DFT results

DFT (r2SCAN) gives a neutral Sn-on-Ge antisite (site 3 of 8) in SnGe4Si (space group P1) (24-atom cell) an average nearest-neighbor outward relaxation at the defect site of 0.107 angstrom and a largest displacement of a host atom of 0.135 angstrom. DFT (r2SCAN) gives a neutral vacancy on the La sublattice (VLa) in LaAg$_2$O$_4$ (space group I4$_1$/a) (28-atom cell) an average nearest-neighbor outward relaxation at the defect site of 0.233 angstrom and a largest displacement of a host atom of 0.282 angstrom. r2SCAN+D3(BJ) predicts that a neutral vacancy on the Se sublattice (VSe) (site 2 of 5) in Ta$_2$Sn$_3$Se$_{10}$ (space group P$\bar{1}$) (30-atom cell) has an average nearest-neighbor outward relaxation at the defect site of 0.326 angstrom and a largest displacement of a host atom of 0.456 angstrom. hybrid DFT (HSE06) gives a neutral As-on-P antisite (site 2 of 2) in Ga6P4SbAs (space group C222) (48-atom cell) an average nearest-neighbor outward relaxation at the defect site of 0.066 angstrom and a largest displacement of a host atom of 0.072 angstrom. DFT (r2SCAN) predicts that a neutral vacancy on the Ti sublattice (VTi) (site 3 of 3) in NaTi$_5$Se$_8$ (space group C2/m) (28-atom cell) has an average nearest-neighbor outward relaxation at the defect site of -0.022 angstrom and a largest displacement of a host atom of 0.858 angstrom. DFT (r2SCAN) predicts that a neutral Na vacancy (site 2 of 2) in Na3InCl6 (space group R-3) (30-atom cell) has an average nearest-neighbor outward relaxation at the defect site of 0.008 angstrom and a largest displacement of a host atom of 0.094 angstrom. DFT (r2SCAN) predicts that a neutral vacancy on the Pt sublattice (VPt) in BaRhPtIn$_2$ (space group P4/nmm) (30-atom cell) has an average nearest-neighbor outward relaxation at the defect site of 0.033 angstrom and a largest displacement of a host atom of 0.266 angstrom. DFT (PBEsol) predicts that a neutral P vacancy in ZrCo4P2 (space group P42/mnm) (28-atom cell) has an average nearest-neighbor outward relaxation at the defect site of -0.040 angstrom and a largest displacement of a host atom of 0.145 angstrom. DFT (r2SCAN) predicts that a neutral vacancy on the Sr sublattice (VSr) in Ba$_5$Sr$_4$ (space group I4/mmm) (27-atom cell) has an average nearest-neighbor outward relaxation at the defect site of -0.003 angstrom and a largest displacement of a host atom of 0.211 angstrom. DFT (PBEsol) predicts that neutral Tl on the Rb site (TlRb) in RbTl$_3$I$_4$ (space group Cmmm) (32-atom cell) has an average nearest-neighbor outward relaxation at the defect site of -0.090 angstrom and a largest displacement of a host atom of 0.100 angstrom. DFT (r2SCAN) predicts that a neutral Te vacancy (next to 3 Pb and 3 Sn) in Pb4SnSTe4 (space group C2/m) (30-atom cell) has an average nearest-neighbor outward relaxation at the defect site of -0.146 angstrom and a largest displacement of a host atom of 0.480 angstrom. DFT (r2SCAN) predicts that neutral Pt on the Hf site (PtHf) in B33 HfPt (24-atom cell) has an average nearest-neighbor outward relaxation at the defect site of 0.021 angstrom and a largest displacement of a host atom of 0.155 angstrom.